Simulation summary

[r²SCAN+D4] tetragonal GeS2 (P42/nmc, no. 137): magnetic moment = 0.0 μB per atom
[HSE06+D3] monoclinic CuP2 (P21/c, no. 14): magnetic moment = 0.0 μB per atom
[DFT-r2SCAN] Y2Ni5Zn12 (R-3m): magnetic moment = 0.0 μB per atom
[DFT-r2SCAN] cubic Na2KSb (Fm-3m, no. 225): magnetic moment = 0.0 μB per atom
[r²SCAN+U] rhombohedral CoBaF6 (R-3m, no. 166): magnetic moment = 0.0 μB per atom
[r²SCAN+U] triclinic Ni3K2Ge5O14 (P-1, no. 2): magnetic moment = 0.0 μB per atom
[r²SCAN+rVV10] tetragonal Bi2Sc2BaO (P4/mmm, no. 123): magnetic moment = 0.0 μB per atom
[DFT-r2SCAN] tetragonal Ag2SmGe2 (I4/mmm, no. 139) (remark: 4f moments left out): magnetic moment = 0.0 μB per atom